Calculated properties

| Crystal | Space group | Method | Polycrystalline shear wave velocity [km s⁻¹] | θD^el [K] |
|---|---|---|---|---|
| monoclinic Cs5RbAu4I2 | C2/m | MACE-MPA-0 (machine-learned potential) | 0.984 | 87.63 |
| Mg3Zn3S2Se4 | Cm | PBEsol | 2.313 | 271.7 |
| orthorhombic In4PNSb2 | Amm2 | PBEsol | 1.472 | 166.2 |
| monoclinic Sc3Hf2ZrP6 | C2/m | MACE-MPA-0 (machine-learned potential) | 3.731 | 467.4 |
| monoclinic Hf2TaV3C4 | C2 | PET-MAD-S 1.6 (machine-learned potential) | 3.499 | 498.5 |
| Ge2SO3 | P21 | SevenNet-0 (machine-learned potential) | 2.313 | 288.6 |
| orthorhombic B5P4Sb | Imm2 | PBEsol | 5.981 | 839.9 |
| MoWTi2Si2Ge6 | C2 | PET-OMAD-S (machine-learned potential) | 3.507 | 471.8 |